First-principles data

BaPd2As2 (space group P4/mmm) by r²SCAN+rVV10 => formation energy per atom -0.85 eV/atom
Sc2AsTe (space group R-3m) by r²SCAN+rVV10 => formation energy per atom -1.53 eV/atom
ZrP2 (space group Pnma) by r2SCAN => elastic shear modulus 85 GPa, modulus of elasticity in tension 209 GPa
CuC2NH5I (space group C2/c) by HSE06+D3 => magnetic moment per atom 0.00 μ_B/atom